{"compound": "α-quartz SiO2(0001) with 9.7 geminal silanols per nm²", "system": "etch step (*O)2Si(OH)2 + HF(g) + H2O(g) → (*O)SiF(OH)2 + *OH + H2O(g) (HF breaking the Si-O back bond, with H2O as the proton's relay), 1.44 nm² cell", "method": "ωB97M-V//r2SCAN+rVV10 with a CCSD(T) cluster correction", "remark": "r2SCAN+rVV10 missed its lab check on barriers; a better way to the gas may need less", "overall energy barrier, desorption included (largest energy rise from any state to any later state) [eV]": 1.52}